Calculated properties

- Rh-on-Rh(111) thermal ALD (Rh(hfac)(CO)2 → H2O), doses: 10 Pa for 2 s then 100 Pa for 10 s, with 5 s purges, hfac: hexafluoroacetylacetonate: a mean-field microkinetic model on r²SCAN+rVV10//rev-vdW-DF2 (worse than guessing on published processes) (remark: this model missed its lab check; the model has no sink for the precursor's carbon, so any that stays limits growth; the slab's lower magnetic state isn't used; no growth of Rh, with solid C favoured; that may be false, as this functional puts deposition too far uphill) net Rh GPC at 200 °C 0.080 atoms/nm²